Computed values

Ge5Si3 (P3m1), +1.2% biaxial strain in the (0001) plane / HSE06@PBE / calculated band gap: 0.7 eV
ε-iron monosilicide / DFT (r2SCAN) / calculated band gap: 0.3 eV [expt.: band gap = 0.06 eV (ε, B20)]